Calculated properties

LDA predicts that a Sb atom occupying a Pb lattice site in hexagonal TaPbS2 (space group P6_3/mmc, No. 194) (1/8 substitution) (remark: doubtful) has an energy of substitution of 0.4 eV. PBE gives an As atom occupying a P lattice site in trigonal MoP (molybdenum phosphide) (space group P3m1, No. 156) (-0.8% (0001) epitaxial strain, dopant fraction 1/18) an energy of substitution of 1.1 eV. PBE predicts that Al substituting for In in wurtzite InN (space group P63mc) (1 in 18) has an energy of substitution of -2.5 eV. MACE-MPA-0 (machine-learned potential) predicts that a Pb atom occupying an In lattice site (site 1 of 2) in tetragonal AgCuIn2Te4 (space group I-4, No. 82) (1/8 substitution) has an energy of substitution of 0.7 eV.